Calculated properties

Crystal, Case, Functional, Remark, Result
amorphous InGaZnO_x (In/Ga/Zn molar ratio 1/1/2), O atom (of those within 4 Å) whose 1s level changes most at an O vacancy (charge +2), r2SCAN with a full core hole, such values missed their lab check; a learned potential made the glass; some sites aren't minima in HSE06; most sites include a lasting rearrangement of the glass, "normalized first moment of the O K-edge XAS over 528–548 eV (1 eV broadening, energy axis aligned to the experimental ZnO peak, highest of 16 sites) 538.89 eV; 1σ spread of the O K-edge absorption centroid over 16 sites 0.22 eV; chemical shift of the O K-edge NEXAFS onset from the same atom's defect-free value, mean across 16 sites -0.15 eV; displacement of the oxygen K-edge absorption threshold energy from the same atom's defect-free value, minimum over 16 sites -1.05 eV; O K-edge absorption onset shift relative to the same atom without the defect, maximum over 16 sites 0.91 eV; SD (1σ) of the shift in O K-edge XANES onset energy over 16 sites 0.47 eV"
SiO2 on (001)-oriented Si0.75Ge0.25 strained to match the silicon lattice, Si atom (bonded to 4 O at 1.53 to 1.69 Å; 1.5 Å from the defect's centre; 4.0 Å into the amorphous SiO2 from the interface) at an O dangling bond (backed by one Si) (charge -1; 5.5 Å into the amorphous SiO2 from the interface) in a stack, PBEsol ΔSCF on HSE06 geometries, atoms' shifts narrowly missed their lab check; one small model of the interface; the alloy is an ordered stand-in; the frozen core made Si's shifts 12% too large in test molecules, "ΔE_B(Si 2p) relative to the same atom in the defect-free system -2.60 eV; initial-state part of the defect-induced Si 2p BE shift (same atom, with vs. without the defect) -2.50 eV; contribution of final-state screening to the silicon 2p XPS shift compared with the same atom without the defect -0.10 eV"
Al(CH3)Cl(ads) → AlCl(ads) + CH3(ads) on Al-terminated theta-CuAl2(001), -, r2SCAN+rVV10//rev-vdW-DF2, the same calculation in rev-vdW-DF2 missed its lab check, transition-state energy relative to the adsorbed reactant 0.70 eV
the gas-phase dissociation ScH(vinyl)2 → ScH(vinyl) + C2H3, -, r2SCAN-D4//ωB97X-D3(BJ), not checked against measurements, bond dissociation energy at 0 K 3.44 eV
amorphous In-Zn-O with In:Zn = 1:2, "Zn atom (bonded to 5 O; 3.78 Å from the defect) at an O vacancy (charge +2; the missing O was bonded to 3 In and 2 Zn; nearest metals Zn at 2.2 Å, In at 2.4 Å, In at 2.4 Å, Zn at 2.4 Å and In at 2.6 Å)", r2SCAN, "not checked against measurements; a learned potential made the glass; without the cell's charged background, about 0.2 eV higher per unit of positive charge; with the core hole its sign may differ", "Zn 1s binding energy shift without final-state effects, relative to the Zn average in the defect-free film -0.07 eV; change in the atom's initial-state Zn 1s binding energy on introducing the defect 0.35 eV"
amorphous InGaZnO4 of low density (5.53 g/cm³), "In atom (with a share of the trapped electrons; neighbours O at 2.17, 2.18, 2.18 and 2.24 Å; nearest metal Ga at 2.62 Å; 3.84 Å from the defect) at interstitial H (charge -1; as a hydroxyl; nearest metals Ga at 2.6 Å, Ga at 2.7 Å, Zn at 2.8 Å, In at 2.9 Å and In at 3.0 Å)", r2SCAN, "such values missed their lab check, which had only other elements; a learned potential made the glass; metals trap two of the electrons, and in HSE06 such forms are almost never as stable as charge +1; includes a lasting rearrangement of the glass; the sign means little, as η is near 1", quadrupole coupling constant C_Q of ¹¹⁵In 242 MHz; EFG asymmetry parameter η 0.97
process H2O2 + Sn(OH)2(CH3)(OSn(OH)2(CH3)) → Sn(OH)3(CH3) + Sn(OH)2(CH3)(OOH) in the aqueous phase, "undissociated molecules at 1 mol/L in pure water, no explicit solvent", r2SCAN-D4/SMD//B3LYP-D4, checked against only a few measurements, Gibbs free energy change for the reaction at 25 °C -1.4 kJ/mol
fully OH-covered Si-face 4H-SiC(0001) surface (one OH on each surface Si), "band of the bend of OH bonded to Si (2 modes per cell) at the reacting site after the step O-H* + SiMe3(NMe2) → O-SiMe3* + HNMe2, 1.0 nm² cell", r2SCAN+rVV10, an idealized termination; the product may have lower forms, lowest harmonic frequency in the band 934 cm^-1; harmonic vibrational frequency of the band's highest mode 954 cm^-1
the gas-phase reaction cyclo[C(CH(CH3)2)CH2CH2CH(CH3)CH2CH] → cyclo[C(C(CH2)(CH3))CH2CH2CH(CH3)CH2CH] + H2, -, RPBE//PBE0-D3(BJ), not checked against measurements, Δ_rH(298 K) 85.9 kJ/mol
α-PbO2-type TiO2 with 7 Sn for Ti in 8 formula units, "one quasi-random cell, stress-free", LDA, the same calculation in r2SCAN+rVV10 missed its lab check; these methods wrongly put other TiO2 phases below rutile; the α-PbO2-type cell's phonons weren't tested, relative energy (rutile = 0) 11.7 meV per formula unit
6-atom Sb cluster on the bare m-HfO2(-111) surface, unreacted with the surface, PBEsol, "the same calculation in r2SCAN+rVV10 missed its lab check; a larger cell may hold a lower, longer shape; the flat form isn't level", energy of the heaped or upright form less the flat-lying form -1.07 eV
*WF6 + *SiH3 → *WF5 + *SiH3F on Si-terminated tetragonal-phase WSi2(112), -, rev-vdW-DF2, this method puts whole depositions too far uphill, reaction energy at infinite separation of the adsorbed species -0.06 eV
C + Hf system (two neutral atoms in free space), "lowest electronic state found, classical scattering by the repulsive part of the potential, by centre-of-mass energy", scalar-relativistic ωB97M-V, not checked against measurements, momentum-transfer cross section at 100 eV 2.56 Å²; momentum-transfer cross section at 300 eV 1.56 Å²; momentum-transfer cross section at 1000 eV 0.775 Å²; momentum-transfer cross section at 3000 eV 0.362 Å²
Si adatom on CrB-structured CaSi(110) with Ca termination, "ideal cut, lowest-energy termination", RPBE, the same calculation in r2SCAN missed its lab check on pure metals' adatoms; its lowest form is Si vacancy plus 2 × Si adatom; a lower path may exist; uses lower magnetic states in which it wasn't relaxed; this ideal face wouldn't be stable in equilibrium, migration barrier across [001] 1.26 eV; E_TS − E(lowest metastable state) on the migration path across [001] 1.16 eV
an isolated pair of neutral Y and I atoms, "lowest electronic state found, relative to the separate atoms", scalar-relativistic CCSD(T), not checked against measurements, E_int at R = 1.8 Å 12.50 eV; E_int at R = 2 Å 3.632 eV; E_int at R = 2.2 Å -0.855 eV; E_int at R = 2.4 Å -2.987 eV
"TiO2:Te (rutile, 4 Te_Ti in 8 f.u.)", "one quasi-random cell, stress-free, space group P1, the ideal rutile cell's axes a ≤ b", r2SCAN+rVV10, "this method missed its lab check; functionals give different forms of the rutile cell; the cell is polar, so this may be a frozen ferroelectric's response; undoped rutile TiO2 comes out much too soft", soft-mode wavenumber along a 191 cm^-1; soft-mode frequency along the b axis 246 cm^-1; soft-mode frequency ω_s in the c direction 191 cm^-1; relative weight of the soft mode in the phonon part of the permittivity (E ∥ a) 0.14; soft-mode fraction of the ionic dielectric constant along b 0.21; relative contribution of the soft mode to the lattice dielectric constant along c 0.07